Simulation summary

| compound | space group | system | theory | density of states within about 0.4 eV of the Fermi level [states/eV per atom] |
|---|---|---|---|---|
| AgTi2 | I4/mmm, tetragonal | Na substituting for Ag, 11.1% Na | DFT (PBEsol) | 0.850 |